DFT results

chalcopyrite CaGeN2; r2SCAN meta-GGA; ∂Eg/∂p: 36.6 meV/GPa; calculated V(dE_g/dV): -4.06 eV; calculated derivative of the smallest direct gap with respect to ln V: -4.06 eV; B: 111 GPa
CaCu9Sr2 in #166; r2SCAN meta-GGA; reflectivity (450 nm): 55 %; reflectivity (550 nm): 58 %; reflectivity (633 nm): 67 %; reflectivity (650 nm): 70 %